DFT results

[Boltzmann transport with scattering in proportion to the density of states (r2SCAN's bands fitted to HSE06's, with spin-orbit coupling)] Ti8O13 (R-3, no. 148), temperature: 300, bands: hse06, doping: 19: thermoelectric power for 10¹⁹ electrons/cm³ at room temperature in the DOS scattering model = -328 μV/K, Seebeck coefficient α at n_h = 10¹⁹ cm⁻³ and T = 300 K with relaxation time τ ∝ 1/DOS = 174 μV/K